{"compound": "trigonal Sn₂Ge₃Si₇", "space_group": "#156", "method": "rVV10", "remark": "doubtful", "density of electronic states g(E) within roughly 0.4 eV on either side of the Fermi level [states/eV per atom]": 0.099}
{"compound": "orthorhombic Ti₃MoSi₄", "space_group": "#47", "system": "-1.5% biaxial strain in the (010) plane, indexed on the ordered cell", "method": "GGA-PBE", "density of electronic states g(E) within roughly 0.4 eV on either side of the Fermi level [states/eV per atom]": 0.602}
{"compound": "hexagonal ordered Ta₀.₂Nb₀.₈N", "space_group": "#187", "method": "GGA-PBE", "density of electronic states g(E) within roughly 0.4 eV on either side of the Fermi level [states/eV per atom]": 0.113}
{"compound": "InAg3O2", "space_group": "R-3m", "system": "Hg substituting for In, 1 in 4", "method": "r²SCAN", "density of electronic states g(E) within roughly 0.4 eV on either side of the Fermi level [states/eV per atom]": 0.115}
{"compound": "rhombohedral ordered Sn₀.₂₅Si₀.₂₅Ge₀.₅", "space_group": "#160", "system": "neutral oxygen interstitial defect (Oᵢ), 32 atoms/cell", "method": "LDA", "density of electronic states g(E) within roughly 0.4 eV on either side of the Fermi level [states/eV per atom]": 0.073}
{"compound": "monoclinic ordered Sn₀.₄Ge₀.₆", "space_group": "#8", "system": "indium incorporated on the germanium sublattice (In_Ge) (site 6 of 6), 1 out of 18", "method": "optB88-vdW", "density of electronic states g(E) within roughly 0.4 eV on either side of the Fermi level [states/eV per atom]": 0.137}
{"compound": "monoclinic Al₂AsN", "space_group": "#8", "method": "r²SCAN", "density of electronic states g(E) within roughly 0.4 eV on either side of the Fermi level [states/eV per atom]": 0.035}
{"compound": "C15 MgZn2", "space_group": "Fd-3m", "method": "PW91", "density of electronic states g(E) within roughly 0.4 eV on either side of the Fermi level [states/eV per atom]": 0.278}
{"compound": "trigonal LiTi₃Se₆", "space_group": "#164", "system": "neutral nitrogen interstitial defect (Nᵢ), 30 atoms/cell", "method": "PBE+D3(BJ)", "remark": "doubtful", "density of electronic states g(E) within roughly 0.4 eV on either side of the Fermi level [states/eV per atom]": 0.327}
{"compound": "VSnS3Se", "space_group": "P21/m", "method": "PBE+D3(BJ)", "density of electronic states g(E) within roughly 0.4 eV on either side of the Fermi level [states/eV per atom]": 0.568, "spin polarization ratio near the Fermi energy [%]": 46.90, "largest local spin magnetic moment μ_spin [Bohr magnetons]": 0.833}
{"compound": "YAl2Ge2", "space_group": "P-3m1", "system": "Si substituting for Ge, 1 in 12", "method": "LDA", "density of electronic states g(E) within roughly 0.4 eV on either side of the Fermi level [states/eV per atom]": 0.309}
{"compound": "Sn3SiGe4", "space_group": "P3m1", "system": "neutral Sn vacancy (site 3 of 3), 32-atom cell", "method": "r²SCAN+rVV10", "density of electronic states g(E) within roughly 0.4 eV on either side of the Fermi level [states/eV per atom]": 0.252}
{"compound": "trigonal Hf₂SSeTe₂", "space_group": "#156", "system": "nitrogen incorporated on the sulfur sublattice (N_S), 1 out of 4", "method": "PBE+D3(BJ)", "density of electronic states g(E) within roughly 0.4 eV on either side of the Fermi level [states/eV per atom]": 0.218}
{"compound": "hexagonal Zr₃Cu₄Si₂", "space_group": "#189", "system": "arsenic incorporated on the silicon sublattice (As_Si), dopant: As, 25%", "method": "GGA-PBE", "density of electronic states g(E) within roughly 0.4 eV on either side of the Fermi level [states/eV per atom]": 0.426}
{"compound": "HfZrTiN3", "space_group": "Imm2", "system": "neutral N vacancy (site 1 of 3), 30-atom cell", "method": "GGA-PBEsol", "density of electronic states g(E) within roughly 0.4 eV on either side of the Fermi level [states/eV per atom]": 0.388}
{"compound": "trigonal NbWAl₁₀", "space_group": "#149", "method": "GGA-PBE", "remark": "doubtful: the average over energy may be far from the value at the Fermi level itself, and can even change the other way", "density of electronic states g(E) within roughly 0.4 eV on either side of the Fermi level [states/eV per atom]": 0.295}